Calculated properties

compound; space group; functional; result
FeNiAs; Pm; r2SCAN meta-GGA; magnetic moment 0.00 μB per atom
(1 1 0) AgAsSe surface; Pbcn; r2SCAN meta-GGA; surface energy 0.27 J/m²
(1 2 1) K2P2S6 surface; Immm; r²SCAN+rVV10; surface energy 0.20 J/m²
Mn6AlGe; C2/m; r2SCAN meta-GGA; "density 6.33 g/cm³; energy above competing phases 5 meV/atom; cohesive energy 3.52 eV/atom; states at Fermi level 0.64 per eV per atom"